We ran r2SCAN on Sr6Nb7O21 (R-3) (species: O2) and found that its average O2 desorption energy for complete release is 10.12 eV per molecule and its theoretical gravimetric O2 release capacity is 22.2 %.